Simulation summary

According to r2SCAN meta-GGA, an O atom (bonded to 2 In and 1 Ga; to 1 In, 1 Ga and 1 Zn without the defect; 2.48 Å from the defect) at interstitial H (charge -1; as H on metal; nearest metals Zn at 1.6 Å, In at 2.1 Å, Zn at 2.5 Å, Ga at 2.5 Å and Zn at 3.2 Å) in a-InGaZnO (In:Ga:Zn = 2:1:2) (remark: not checked against measurements; a learned potential made the glass; usually not the lowest form at this charge; includes a lasting rearrangement of the glass; without the cell's charged background, about 0.2 eV higher per unit of positive charge; with the core hole its sign may differ) has an initial-state chemical shift of the O 1s binding energy from its mean in the defect-free film of -0.28 eV and an initial-state chemical shift of the O 1s XPS binding energy from the same atom's defect-free value of -0.23 eV.
At the r2SCAN meta-GGA level, an O atom (bonded to 2 Ga and 2 Zn; 3.38 Å from the defect) at interstitial H (charge -1; as a hydroxyl; nearest metals Ga at 2.5 Å, In at 2.8 Å, Zn at 3.1 Å, Ga at 3.2 Å and Zn at 5.4 Å) in a-InGaZnO4 (low density, 5.24 g/cc) (remark: not checked against measurements; a learned potential made the glass; it may ionize in a larger cell; metals trap two of the electrons, and in HSE06 such forms are almost never as stable as charge +1; includes a lasting rearrangement of the glass; without the cell's charged background, about 0.2 eV higher per unit of positive charge; with the core hole its sign may differ) shows an initial-state chemical shift of the O 1s binding energy from its mean in the defect-free film of 1.01 eV and an initial-state chemical shift of the O 1s XPS binding energy from the same atom's defect-free value of 0.53 eV.